Calculated properties

Compound; System; Method; Remark; Result
amorphous SiO2 with 4.1 Si-CH3 groups/nm²; "O atom (in a molecule with no bond to the surface; bonded to H and S; donating an H bond to O) of intact adsorbed MeSO3H, adsorbed at an areal density of 0.69/nm²"; r²SCAN+rVV10; one small patch, and a learned potential made the glass; "bond length O-H 0.98 Å; bond length O-S 1.58 Å; hydrogen-bond length from H to its acceptor (donated to O) 1.82 Å; height above the adsorbate-free surface's top heavy atom -1.4 Å"
surface-hydroxylated (0001) α-Al2O3 (areal density of bridging OH = 15.3 nm⁻²); "surface O atom (bonded to H and 2 Al, and to Mo of the adsorbate; donating 2 H bonds to O; level with the adsorbate-free surface's top heavy atom; one of 2 alike) beside the adsorbed product of the step O-H* + MoOCl4 → O-MoOCl3* + HCl, adsorbed at an areal density of 0.73/nm²"; r²SCAN+rVV10; the product may have lower forms; "bond length O-H 0.98 Å; shortest bond length O-Al 1.88 Å; longest bond length O-Al 1.97 Å; bond length O-Mo (to the adsorbate) 2.30 Å; shortest hydrogen-bond length from H to its acceptor (donated to O) 2.05 Å"
hydroxylated monoclinic HfO2(-111) surface (2.3 terminal OH/nm², 2.3 bridging OH/nm²); "surface O atom (bonded to H and Hf, and to Al of the adsorbate; accepting an H bond from O; level with the adsorbate-free surface's top heavy atom) beside intact adsorbed AlMe3, adsorbed at an areal density of 0.76/nm²"; r²SCAN+rVV10; -; "bond length O-H 0.96 Å; bond length O-Hf 2.13 Å; bond length O-Al (to the adsorbate) 1.89 Å; hydrogen-bond length from H to its acceptor (accepted from O) 2.18 Å"
InGaZnO4 (amorphous, 6.9 surface OH per nm²); "surface O atom (bonded to H and Ga, and to Si of the adsorbate; donating an H bond to O; 0.2 Å above the adsorbate-free surface's top heavy atom) beside intact adsorbed trisilylamine, adsorbed at an areal density of 0.86/nm²"; r²SCAN+rVV10; "one small patch, and a learned potential made the glass; the surface is metastable, as it has a lower form; at best metastable, as a reacted form is lower"; "bond length O-H 0.99 Å; bond length O-Ga 1.82 Å; bond length O-Si (to the adsorbate) 2.00 Å; hydrogen-bond length from H to its acceptor (donated to O) 1.77 Å"
Si(100)-(2×1) with one OH and one H coadsorbed on each dimer in a non-alternating arrangement along the row; "surface O atom (bonded to H, and to Si of the adsorbate; donating an H bond to O; 0.4 Å above the adsorbate-free surface's top heavy atom) beside reacted Si2H6 (split into SiH3 (on Si) and H4OSi (with OH from the slab, with no bond to the surface)), adsorbed at an areal density of 0.85/nm²"; r²SCAN+rVV10; other products may be lower; "bond length O-H 0.98 Å; bond length O-Si (to the adsorbate) 1.64 Å; hydrogen-bond length from H to its acceptor (donated to O) 1.77 Å"